reaction HCl* → Cl* + H* on Si-terminated tetragonal MoSi2(112) precovered with 8.1 Cl per nm², lateral cell area: 1.24 nm²
functional: harmonic transition-state theory on rev-vdW-DF2
remark: this method missed its lab check on clean surfaces' barriers; the surface itself rearranges; the layer rearranges into a lower form than its reference; the layer has a lower arrangement that the search missed; counts from the reactant's rearranged layer; the top may be too high, as its layer is in a higher form than the reactant's; may include a further rebuilding of the surface
200 °C forward rate constant, log10(k/s⁻¹): 3.0
300 °C forward rate constant, log10(k/s⁻¹): 4.4
400 °C forward rate constant, log10(k/s⁻¹): 5.4

loss of one Cl atom from adsorbed Al(CH<sub>3</sub>)<sub>2</sub>ClI to the Al/Sc-terminated Al<sub>3</sub>Sc(111) surface, leaving Al(CH<sub>3</sub>)<sub>2</sub>I* and Cl*
functional: harmonic transition-state theory on optB88-vdW//rev-vdW-DF2
remark: the same calculation in rev-vdW-DF2 missed its lab check on barriers
200 °C forward rate constant, log10(k/s⁻¹): 9.0
300 °C forward rate constant, log10(k/s⁻¹): 9.5
400 °C forward rate constant, log10(k/s⁻¹): 9.9
base-10 logarithm of the per-site reverse rate constant in s⁻¹ at 300 °C and unit coverages: 8.4

the reaction CHCHCHCHCC* + O* → CCHCHCHCC* + OH* on Mo(111)
functional: harmonic transition-state theory on RPBE//rev-vdW-DF2
log10 of the forward rate constant in site⁻¹ s⁻¹ at 200 °C and unit coverages: 6.8
log10 of the forward rate constant in site⁻¹ s⁻¹ at 300 °C and unit coverages: 7.8
log10 of the forward rate constant in site⁻¹ s⁻¹ at 400 °C and unit coverages: 8.5
base-10 logarithm of the per-site reverse rate constant in s⁻¹ at 300 °C and unit coverages: 7.0

the reaction CHOH* → COH* + H* on Mo/N-terminated β-Mo2N(001)
functional: harmonic transition-state theory on r2SCAN+rVV10//rev-vdW-DF2
remark: the same calculation in rev-vdW-DF2 missed its lab check on barriers; the program warned about an electronic state; only an estimate, as no saddle converged
200 °C forward rate constant, log10(k/s⁻¹): 10.2
300 °C forward rate constant, log10(k/s⁻¹): 10.7
400 °C forward rate constant, log10(k/s⁻¹): 11.1

CH<sub>3</sub>C(CH<sub>3</sub>)NCCH* → CH<sub>3</sub>C(CH<sub>3</sub>)N* + CHC* on Co/Si-terminated CoSi(100)
functional: harmonic transition-state theory on r2SCAN+rVV10//rev-vdW-DF2
remark: the same calculation in rev-vdW-DF2 missed its lab check on barriers; the barrier may be too low, as DFT didn't follow the whole path; the slab's lower magnetic state isn't used
200 °C forward rate constant, log10(k/s⁻¹): 6.7
300 °C forward rate constant, log10(k/s⁻¹): 7.7
400 °C forward rate constant, log10(k/s⁻¹): 8.4
base-10 logarithm of the per-site reverse rate constant in s⁻¹ at 300 °C and unit coverages: 2.6
log10 γ at 300 °C, γ = reaction probability per gas-surface collision: 0.0

decomposition of an adsorbed C6 chain to adsorbed CCCCC and a carbon adatom on the (10-15) surface of ruthenium, chain-C6: a chain of bare carbon atoms
functional: harmonic transition-state theory on rev-vdW-DF2
remark: this method missed its lab check on barriers
200 °C forward rate constant, log10(k/s⁻¹): 1.4
300 °C forward rate constant, log10(k/s⁻¹): 3.4
400 °C forward rate constant, log10(k/s⁻¹): 4.9
base-10 logarithm of the per-site reverse rate constant in s⁻¹ at 300 °C and unit coverages: 2.4

reaction TiCp2* → Ti(cyclo[CCHCHCHCH])(Cp)* + H* on N/Ti-terminated TiN(100)
functional: harmonic transition-state theory on optB88-vdW//rev-vdW-DF2
remark: the same calculation in rev-vdW-DF2 missed its lab check on barriers
200 °C forward rate constant, log10(k/s⁻¹): 5.7
300 °C forward rate constant, log10(k/s⁻¹): 7.0
400 °C forward rate constant, log10(k/s⁻¹): 7.8
base-10 logarithm of the per-site reverse rate constant in s⁻¹ at 300 °C and unit coverages: 7.9

the reaction hfac* → CHC(CF3)O* + CF3CO* on Rh(211), hfac: hexafluoroacetylacetonate
functional: harmonic transition-state theory on optB88-vdW//rev-vdW-DF2
remark: the same calculation in rev-vdW-DF2 missed its lab check on barriers
200 °C forward rate constant, log10(k/s⁻¹): 5.5
300 °C forward rate constant, log10(k/s⁻¹): 7.0
400 °C forward rate constant, log10(k/s⁻¹): 8.0
base-10 logarithm of the per-site reverse rate constant in s⁻¹ at 300 °C and unit coverages: 6.2

reaction TiCpCl3* → TiCpCl2* + Cl* on Si-terminated C54-TiSi2(111)
functional: harmonic transition-state theory on optB88-vdW//rev-vdW-DF2
remark: the same calculation in rev-vdW-DF2 missed its lab check on barriers
200 °C forward rate constant, log10(k/s⁻¹): 6.3
300 °C forward rate constant, log10(k/s⁻¹): 7.3
400 °C forward rate constant, log10(k/s⁻¹): 7.9
base-10 logarithm of the per-site reverse rate constant in s⁻¹ at 300 °C and unit coverages: 5.9
log10 γ at 300 °C, γ = reaction probability per gas-surface collision: -3.9

TaF(a) → Ta(a) + F(a) dissociation step on the Al-terminated Al<sub>3</sub>Ta(110) facet
functional: harmonic transition-state theory on rev-vdW-DF2
remark: this method missed its lab check on barriers
200 °C forward rate constant, log10(k/s⁻¹): 2.5
300 °C forward rate constant, log10(k/s⁻¹): 4.2
400 °C forward rate constant, log10(k/s⁻¹): 5.5
base-10 logarithm of the per-site reverse rate constant in s⁻¹ at 300 °C and unit coverages: 10.2

Ir(CH<sub>2</sub>CHCH<sub>2</sub>)(CO)<sub>3</sub>* + H* -> Ir(CO)<sub>3</sub>* + CH<sub>3</sub>CHCH<sub>2</sub>* on Al/Ir-terminated IrAl (110)
functional: harmonic transition-state theory on RPBE//rev-vdW-DF2
remark: only an estimate, as no saddle converged
log10 of the forward rate constant in site⁻¹ s⁻¹ at 200 °C and unit coverages: 7.3
log10 of the forward rate constant in site⁻¹ s⁻¹ at 300 °C and unit coverages: 8.4
log10 of the forward rate constant in site⁻¹ s⁻¹ at 400 °C and unit coverages: 9.2
base-10 logarithm of the per-site reverse rate constant in s⁻¹ at 300 °C and unit coverages: 3.8

the reaction SiF3I* → SiF3* + I* on Ni-terminated δ-Ni2Si(100) (axes b < a < c)
functional: harmonic transition-state theory on r2SCAN+rVV10//rev-vdW-DF2
remark: the same calculation in rev-vdW-DF2 missed its lab check on barriers; DFT didn't follow the whole path
200 °C forward rate constant, log10(k/s⁻¹): 9.4
300 °C forward rate constant, log10(k/s⁻¹): 9.9
400 °C forward rate constant, log10(k/s⁻¹): 10.3
base-10 logarithm of the per-site reverse rate constant in s⁻¹ at 300 °C and unit coverages: -4.1
log10 γ at 300 °C, γ = reaction probability per gas-surface collision: 0.0

CH<sub>3</sub>CHCHC* → CH<sub>2</sub>CHCHC* + H* on W(110)
functional: harmonic transition-state theory on r2SCAN+rVV10//rev-vdW-DF2
remark: the same calculation in rev-vdW-DF2 missed its lab check on barriers
200 °C forward rate constant, log10(k/s⁻¹): 9.0
300 °C forward rate constant, log10(k/s⁻¹): 9.7
400 °C forward rate constant, log10(k/s⁻¹): 10.2
base-10 logarithm of the per-site reverse rate constant in s⁻¹ at 300 °C and unit coverages: 1.4

reaction Hf(N(CH3)2)2N* → Hf(N(CH3)2)2* + N* on Hf/N-terminated HfN(100)
functional: harmonic transition-state theory on r2SCAN+rVV10//rev-vdW-DF2
remark: the same calculation in rev-vdW-DF2 missed its lab check on barriers; the program warned about an electronic state
200 °C forward rate constant, log10(k/s⁻¹): -20.6
300 °C forward rate constant, log10(k/s⁻¹): -14.6
400 °C forward rate constant, log10(k/s⁻¹): -10.4
base-10 logarithm of the per-site reverse rate constant in s⁻¹ at 300 °C and unit coverages: 6.8

CH<sub>3</sub>C(O)CHC(O)CH<sub>2</sub>O* + O* → CH<sub>3</sub>C(O)CHC(O)CHO* + OH* step on the (111) surface of Cu
functional: harmonic transition-state theory on r2SCAN+rVV10//rev-vdW-DF2
remark: the same calculation in rev-vdW-DF2 missed its lab check on barriers
log10 of the forward rate constant in site⁻¹ s⁻¹ at 200 °C and unit coverages: 4.9
log10 of the forward rate constant in site⁻¹ s⁻¹ at 300 °C and unit coverages: 6.3
log10 of the forward rate constant in site⁻¹ s⁻¹ at 400 °C and unit coverages: 7.3
base-10 logarithm of the per-site reverse rate constant in s⁻¹ at 300 °C and unit coverages: 3.5

the reaction CHNH* → HCN* + H* on Ni/Si-terminated NiSi(010) (axes b < a < c)
functional: harmonic transition-state theory on optB88-vdW//rev-vdW-DF2
remark: the same calculation in rev-vdW-DF2 missed its lab check on barriers
200 °C forward rate constant, log10(k/s⁻¹): 1.6
300 °C forward rate constant, log10(k/s⁻¹): 3.6
400 °C forward rate constant, log10(k/s⁻¹): 5.0
base-10 logarithm of the per-site reverse rate constant in s⁻¹ at 300 °C and unit coverages: 4.4